Simulation summary

When V18Cu2NiP3 (P3) is calculated with vdW-DF2 (remark: doubtful: it includes the strain energy of another functional's geometry), the ΔH_mix relative to V6NiP (P3) and V6CuP (P3) is 0.509 meV/atom.